{"formula": "Al3B5N5As3", "sg": "P3m1, trigonal", "xc": "PET-OMAD-S (machine-learned potential)", "remark": "without LO-TO splitting", "top zone-centre optical mode [cm-1]": 1064}
{"formula": "Ir2Rh4Al3Cd3", "sg": "Pmmm, orthorhombic", "xc": "PET-OMat-S (machine-learned potential)", "remark": "without LO-TO splitting", "top zone-centre optical mode [cm-1]": 342}
{"formula": "beta-tetrathiafulvalene (C6H4S4)", "case": "pressure: 4 GPa", "xc": "HSE06+D3(BJ)", "remark": "without LO-TO splitting", "top zone-centre optical mode [cm-1]": 3295}
{"formula": "ScCo5", "sg": "P6/mmm", "xc": "MACE-MPA-0 (machine-learned potential)", "remark": "without LO-TO splitting", "top zone-centre optical mode [cm-1]": 302}
{"formula": "SiCl2F3I", "sg": "Cmce, orthorhombic", "xc": "r²SCAN+D3(BJ)", "remark": "without LO-TO splitting", "top zone-centre optical mode [cm-1]": 1023}
{"formula": "Ba2PbO2S2", "sg": "P2_1/m, monoclinic", "xc": "MACE-MPA-0 (machine-learned potential)", "remark": "without LO-TO splitting", "top zone-centre optical mode [cm-1]": 494}
{"formula": "Mn6NiAl", "sg": "Pm-3, cubic", "xc": "PET-OMat-S (machine-learned potential)", "remark": "without LO-TO splitting", "top zone-centre optical mode [cm-1]": 419}
{"formula": "Mg2SnSe4", "sg": "Cmc2_1, orthorhombic", "xc": "MACE-MPA-0 (machine-learned potential)", "remark": "without LO-TO splitting", "top zone-centre optical mode [cm-1]": 251}
{"formula": "VIr4Co3", "sg": "I4/mmm, tetragonal", "xc": "PET-OMat-S (machine-learned potential)", "remark": "without LO-TO splitting", "top zone-centre optical mode [cm-1]": 286}
{"formula": "strontium digallide", "sg": "P6/mmm, hexagonal", "case": "ε_[1-100] = +3%, uniaxial", "xc": "PBEsol+D3(BJ)", "remark": "without LO-TO splitting", "top zone-centre optical mode [cm-1]": 231}
{"formula": "NaBrF6", "sg": "R-3m, rhombohedral", "xc": "DFT-PBEsol", "remark": "without LO-TO splitting", "top zone-centre optical mode [cm-1]": 563}
{"formula": "TlInF2", "sg": "Amm2", "xc": "DFT-PBEsol", "remark": "without LO-TO splitting", "top zone-centre optical mode [cm-1]": 262}
{"formula": "Hf6NiGa2", "sg": "P-62m, hexagonal", "xc": "PET-OMat-S (machine-learned potential)", "remark": "without LO-TO splitting", "top zone-centre optical mode [cm-1]": 215}
{"formula": "LiCuBi2Se4", "sg": "P2/m, monoclinic", "xc": "PET-OMat-S (machine-learned potential)", "remark": "without LO-TO splitting", "top zone-centre optical mode [cm-1]": 218}
{"formula": "CaCoGe", "sg": "P4/nmm, tetragonal", "xc": "SevenNet-l3i5 (machine-learned potential)", "remark": "doubtful: it relaxed to a cell whose proportions differ from the given one's by over 8%; without LO-TO splitting", "top zone-centre optical mode [cm-1]": 253}
{"formula": "CsSrH3", "sg": "Pm-3m, cubic", "case": "ε_[001] = +2%, uniaxial", "xc": "DFT (r2SCAN)", "remark": "without LO-TO splitting", "top zone-centre optical mode [cm-1]": 1055}